Calculated properties

Calculations on an In atom (bonded to 6 O; 3.14 Å from the defect) at interstitial H (charge -1; as a hydroxyl; nearest metals Ga at 2.4 Å, Ga at 2.4 Å, In at 2.6 Å, In at 2.7 Å and In at 2.9 Å) in InGaZnO4 quenched into the amorphous state at 3 K ps⁻¹ with LAK on r²SCAN geometries (remark: such values missed their lab check, which had only other elements; a learned potential made the glass; metals trap two of the electrons, and in HSE06 such forms are almost never as stable as charge +1) yield a C_Q(¹¹⁵In) of 183 MHz.

With HSE06 ΔSCF on r²SCAN+rVV10 geometries, we obtain for an O atom (in C4H10OSi; bonded to C and Si; accepting an H bond from O) of the adsorbed product of the step O-H* + O-Si(nPr)(OMe)2* → (O)2Si(nPr)(OMe)* + MeOH (earlier: Si(nPr)(OMe)3 binds at O-H and loses OMe as MeOH) on a-SiO2 (4.1 OH/nm²) (0.69 nm⁻² coverage) (remark: its lab check passed, but had no case like this; one small patch, and a learned potential made the glass; the surface is metastable, as it has a lower form; the product may have lower forms) an E_B(O 1s) (adsorbate-free surface E_vac = 0, calibrated to one experimental line) of 538.45 eV and a ΔBE(O 1s) vs. the substrate peak of 0.28 eV.

With HSE06 on r²SCAN+rVV10 geometries, we obtain for a free-standing (111) film of 3 cation layers cut from polar orthorhombic (Pca21) HfO2 (polar axis c, with 4 H2O taken up on each face and 1 × (H⁺ taken off on the positive face and H⁺ added on the negative face) per 45 Å² cell) (remark: not checked against measurements; some molecules are loosely bound and turn easily; sensitive to the arrangement of H) an electron potential energy in vacuum outside the positive polar surface minus that outside the negative one of 0.92 eV and an ionisation energy change ΔIE from the bare film (bulk band-edge reference, two-face average) of -1.63 eV.

Calculations on a surface Ru atom (bonded to O and 9 Ru, and to Cl of the adsorbate; 1.1 Å below the adsorbate-free surface's top heavy atom; one of 2 alike) beside reacted SOCl2 (split into OS (on Ru) and 2 × Cl (on Ru)) on O(2×2)/Ru(0001) surface with hcp-site O at 1/4 ML coverage (0.99 nm⁻² coverage) with r²SCAN on r²SCAN+rVV10 geometries (remark: other products may be lower) yield an atoms-in-molecules (AIM) charge on Ru in the ground state of 0.34 e, a Ru Bader charge (core-hole state, incl. hole charge) of 0.02 e and an initial-state Ru 3d5/2 CLS range over like atoms (max − min) of 0.08 eV.